Computed values

Task: estimate the r2SCAN result for O at the Σ3 (112)[1-10] symmetric tilt grain boundary in fcc Ir (substituting on the most compressed Ir site, one solute atom per 0.72 nm²) (remark: this method missed its lab check; the solute relaxes over 1 Å off that site).
Answer: segregation energy from a substitutional site in bulk Ir (negative if bound) 0.10 eV